First-principles data

The reaction SiMe3(NHSiMe3) → hmds* + H* (by N-H scission, opening one of the surface's Si-O bonds; SiMe3(NHSiMe3) = hexamethyldisilazane) on methyl-terminated amorphous SiO2 with residual OH (2.8 Si-CH3 and 1.4 OH per nm²), a model of SiOCH (supercell area of 1.45 nm²) was studied in HSE06-D3(BJ)//r2SCAN+rVV10 (remark: not checked against measurements; one patch of a glass that a learned potential made; the slab may have a lower form), where its adsorbed-product state energy with respect to the isolated reactants equals 0.86 eV.
Within ωB97M-V//ωB97X-D3(BJ), the gas-phase fragmentation of the HfCl anion to Cl⁻ and neutral Hf (remark: not checked against measurements; includes a large, rough spin-orbit shift; an atom's spin-orbit lowering may be too small) is found to have a reaction energy for dissociation at 0 K of 1.82 eV.
the reaction SiH2OCH(CH2N(CH3)2)(CH3)* → dmap* + SiH2* on Ni/Si-terminated NiSi(010) (axes b < a < c) (dmap: 1-dimethylamino-2-propoxide) was studied in r2SCAN+rVV10//rev-vdW-DF2 (remark: not checked against measurements), where its ΔEr (each adsorbed species calculated separately) equals -0.85 eV.
An O atom (bonded to 1 In, 1 Ga and 2 Zn; 3.25 Å from the defect) at interstitial H (charge +1; as a hydroxyl; nearest metals In at 2.6 Å, Zn at 2.7 Å, In at 2.7 Å, Ga at 2.7 Å and In at 2.8 Å) in amorphous In-Ga-Zn oxide (In:Ga:Zn = 3:1:1) was studied in DFT-r2SCAN (remark: not checked against measurements; a learned potential made the glass; without the cell's charged background, about 0.2 eV higher per unit of positive charge; with the core hole its sign may differ), where its initial-state O 1s core-level shift (CLS) from the mean O binding energy in the defect-free film equals 0.03 eV and its ΔEB(O 1s, initial state) with respect to the same site in the defect-free cell equals 0.02 eV.
Within r2SCAN+rVV10 + SOC, antimony atom replacing gallium in a free-standing GaSe monolayer (remark: such values missed their lab check) is found to have a (1+/2+) defect level above the top of the valence band of -0.03 eV, a (1+/2+) defect level below the bottom of the conduction band of 2.60 eV, a position of the +2/+1 defect transition level relative to E_vac of -6.09 eV, a (0/1+) defect level above the top of the valence band of 0.61 eV, a (0/1+) defect level below the bottom of the conduction band of 1.96 eV and a position of the +1/0 defect transition level relative to E_vac of -5.45 eV.
Within PBEsol on HSE06 geometries, a Cu-for-Si substitution (Cu_Si) in 4H-SiC (P6_3mc) (4H polytype, charge +1, spin 1, on the hexagonal site of Si, about C1 symmetry, nucleus: C with 3 Si at 1.87 to 1.90 Å and 1 Cu at 2.00 Å, 3.3 Å from the atom with the most spin) is found to have a ¹³C Fermi contact term a of 9.45 MHz, a b(¹³C) (where A∥ = a + 2b) of 7.68 MHz and a local spin population from Voronoi analysis of 0.185 electrons.
Within r2SCAN+rVV10, the reaction Si-O + H2O → Si-OH + H-O of one molecule with one Si-O bond in Si27C18O45H54 model of organosilicate glass (SiCOH) with a methyl-to-silicon ratio of 2:3 (avg. over 3 typical bond sites) (remark: barely checked against measurements; the glass is a bond-switching model; probably about 0.2 eV too low, to judge by coupled cluster on molecules) is found to have a TS energy (relative to the isolated molecule and bare glass) of 1.38 eV and a reaction barrier measured from the molecule's most stable state beside the bond of 1.82 eV.
A Cr-for-Hf substitution (Cr_Hf) in HfO2 (Pca2_1) (chemical potentials referenced to the elemental phases) was studied in rev-vdW-DF2 with HSE06 band edges (remark: not checked against measurements), where its formation energy (EF = Eg/2) equals 5.42 eV and its defect charge state q (EF at midgap) equals -1 e.
Within r2SCAN+rVV10, a (111)-oriented SrTiO3/SrSnO3 perovskite superlattice (3 + 1 cation planes per period, cell relaxed to zero stress, C2/m) (remark: not checked against measurements) is found to have an average bond length at the Sr sites of 2.736 Å, a d_min of Sr bonds of 2.550 Å, a Sr effective coordination number of 10.9, a maximum displacement of strontium atoms from their ideal sites of 0.07 Å, an average bond length at the Ti sites of 1.956 Å and a d_min of Ti bonds of 1.937 Å.
monoclinic (P21/c) ZrO2 with Y on 6.25% of the cation sites and Ta on 6.25% of the cation sites (clamped to the polar phase's (001) plane at -2% biaxial strain, in its own lowest orientation, one quasi-random Zr28Y2Ta2O64 cell) was studied in DFT (LDA) (remark: not checked against measurements), where its mean static dielectric constant at fixed strain equals 18.8, its strain-clamped static relative permittivity normal to the film, longest cell axis out of plane and unique twofold axis in plane equals 15.8, its mean electronic dielectric constant equals 5.33, its ε_min^S (static, smallest principal value) equals 15.6, its intermediate principal value of the clamped static dielectric tensor equals 19.7 and its highest principal static k value at fixed strain equals 21.0.
one adsorbed Ag atom on an Al(111) substrate was studied in transition-state theory on r2SCAN+rVV10 (remark: this method missed its lab check on barriers; only a scale, as the barrier is under 3 kT), where its surface-diffusion hop rate per path, lowest-barrier direction, 25 °C equals 7.3e+10 s⁻¹, its surface-diffusion hop rate per path, lowest-barrier direction, 100 °C equals 1.3e+11 s⁻¹, its surface-diffusion hop rate per path, lowest-barrier direction, 250 °C equals 2.6e+11 s⁻¹ and its surface-diffusion hop rate per path, lowest-barrier direction, 400 °C equals 3.8e+11 s⁻¹.
Within LAK + Landauer transport, the Σ5 (210)[001] symmetric tilt grain boundary in bcc Mo (remark: the same calculation in r2SCAN missed its lab check) is found to have an ASR (area-specific resistance) of 0.991 fΩ m², an electron reflection coefficient R (mean) of 53.6 % and an area-normalized Landauer conductance of 0.5410 ×10¹⁵ S/m².